At the r2SCAN on HSE06 geometries level, a Pt_Ga center in IGZO (InGaZnO₄) (P2/m) (Ga and Zn ordered in rows, charge 0, spin 1/2, about Cs symmetry, nucleus: In with 6 O at 2.14 to 2.23 Å, 3.64 Å from the atom with the most spin, mean of 2 alike) shows a quadrupole coupling eQVzz/h of ¹¹⁵In of 156 MHz and a net spin on the atom (in its Voronoi cell) of 0.000 electrons.
At the PBEsol on HSE06 geometries level, Zn on In's site next to a vacancy of In in bixbyite In2O3 (Ia-3) (charge -1, spin 1/2, on the In site with 6 O at a mean 2.18 Å and the In site with 6 O at a mean 2.19 Å, about C1 symmetry, nucleus: In with 6 O at 2.11 to 2.47 Å, 2.47 Å from the atom with the most spin) shows a quadrupole coupling eQVzz/h of ¹¹⁵In of 272 MHz and a net spin on the atom (in its Voronoi cell) of -0.001 electrons.